{"compound": "rhombohedral CaYNi2", "space_group": "R3m", "method": "r2SCAN+rVV10", "intensity reflection coefficient at 450 nm [%]": 48, "intensity reflection coefficient at 550 nm [%]": 46, "intensity reflection coefficient at 633 nm [%]": 51, "intensity reflection coefficient at 650 nm [%]": 52}